| Formula | Space group | Functional | Remark | Formation energy [eV/atom] |
|---|---|---|---|---|
| Cu2CdHfO4 | I4mm | MS2 | doubtful: it includes the strain energy of another functional's geometry | -1.25 |
| GaIn5N6 | P3m1 | GGA-PBE | doubtful: it includes the strain energy of another functional's geometry | 0.04 |
| ordered GaTe0.5S0.5 | R-3m | MACE-MPA-0 (machine-learned potential) | - | -0.27 |
| Hf2SeSCl4 | P4/mmm | DFT-LDA | doubtful: it includes the strain energy of another functional's geometry | -1.51 |
| cubic Sr2NiWO6 | Fm-3m | GGA-PBEsol | - | -2.37 |
| TiGe | F-43m | PET-MAD-S 1.6 (machine-learned potential) | - | 0.44 |
| Co3Fe2Ni5 | P4/mmm | WC | doubtful: it includes the strain energy of another functional's geometry | 0.10 |
| CdNi3O4 | Pm-3m | GGA-PBE | doubtful: it includes the strain energy of another functional's geometry | -0.52 |